* Pd2Ag2Al(110) [I4/mmm], 4.1 Å film: HSE06 (remark: doubtful) density of states within about 0.2 eV of the Fermi energy 0.300 states/eV per atom
* Hf7TiMo2Ir6 [C2]: r2SCAN mean nearest-neighbour (NN) distance of titanium for a coordination number of 14 2.977 Å, mean nearest-neighbour (NN) distance of hafnium for a coordination number of 14 2.998 Å